formula  symmetry  functional  remark  lowest optical phonon frequency at Γ (imaginary shown as negative) [cm^-1]
monoclinic Au2CuSn3  C2/m  PET-OMAD-S (machine-learned potential)  -  37.17
trigonal Cl6CsMgTl  P312  DFT (PBEsol)  -  44.97
Nb2Au3  I4/mmm  r2SCAN meta-GGA  -  57.79
rhombohedral AlCoTi2  R3m  MACE-MPA-0 (machine-learned potential)  doubtful: it relaxed to a cell whose proportions differ from the given one's by over 8%  59.40